DFT results

LDA on PBEsol geometries run on amorphous Ni60Al15N25, melt-quenched, begun with parallel moments (remark: some light atoms bonded to each other; a learned potential made the glass) finished: average absolute atomic magnetic moment = 0.00 μB, maximum atomic magnetic moment magnitude = 0.00 μB